Within r²SCAN, a vacancy of Si in Si2N2O in Cmc21 (net spin 1 μB at charge -1 and 0 μB at charge -2, in a metastable form at charge -2) (remark: one charge is never the lowest (negative U); such values missed their lab check) is found to have an emission width at 0 K (electron capture at charge -1) of 0.67 eV and an emission width at 0 K (hole capture at charge -2) of 0.48 eV.

orthorhombic Nb2B3 in Cmcm, no. 63 (r2SCAN-optimized geometry with lattice parameters c < a < b) was studied in HSE06 + Boltzmann transport with a constant mean free path (remark: the same calculation in r2SCAN missed its lab check), where its ordinary weak-field Hall coefficient at 295 K (negative if electron-like) (field along a) equals -0.521 ×10⁻¹⁰ m³/C, its ordinary weak-field Hall coefficient at 295 K (negative if electron-like) (field along b) equals -0.150 ×10⁻¹⁰ m³/C, its ordinary weak-field Hall coefficient at 295 K (negative if electron-like) (field along c) equals -0.811 ×10⁻¹⁰ m³/C and its ordinary weak-field Hall coefficient at 295 K (negative if electron-like) (averaged over directions) equals -0.494 ×10⁻¹⁰ m³/C.

MoOI3* dissociation to MoOI2* + I* on O/Mo(110) with 8.0 O atoms/nm² (simulation cell of 1.12 nm² in the surface plane) was studied in harmonic transition-state theory on r2SCAN+rVV10//rev-vdW-DF2 (remark: the same calculation in rev-vdW-DF2 missed its lab check on clean surfaces' barriers; the layer rearranges into a higher form than its reference, and a lower one may exist; the barrier may be too high, as the path starts above the reactants' lowest state; the saddle has no imaginary mode on a rigid slab), where its log10 of the forward rate constant in s⁻¹ (200 °C) equals 6.1, its log10 of the forward rate constant in s⁻¹ (300 °C) equals 7.2, its log10 of the forward rate constant in s⁻¹ (400 °C) equals 8.0 and its log10 of the backward rate constant in s⁻¹ (300 °C, per site at unit coverages) equals 4.8.

Al(C2H5)Br(a) → AlBr(a) + C2H5(a) at the Al-terminated Al3Ta(110) surface was studied in r2SCAN+rVV10//rev-vdW-DF2 (remark: the same calculation in rev-vdW-DF2 missed its lab check; the saddle has no imaginary mode on a rigid slab), where its activation barrier from the adsorbed reactant equals 0.92 eV.